Simulation summary

3C-SiC, interstitial platinum by HSE06 (remark: a lower state may be missing; a further charge may be stable; this method missed its lab check) -> highest stable charge 2 e, lowest stable charge 0.00 e